Computed values

Crystal  Space group  Functional  Plasma frequency [eV]  Rms Fermi velocity [×10⁵ m/s]  Resistivity times mean free path [×10⁻¹⁶ Ω m²]  Lowest plasma frequency [eV]  Highest plasma frequency [eV]  Resistivity times mean free path along best axis [×10⁻¹⁶ Ω m²]
monoclinic AuSeTe$_{2}$  C2/m, #12  r2SCAN+rVV10  7.11  10.0  10.4  5.45  9.30  6.70
PdBi2  I4/mmm  r2SCAN+rVV10  6.46  9.76  12.2  5.67  6.82  11.3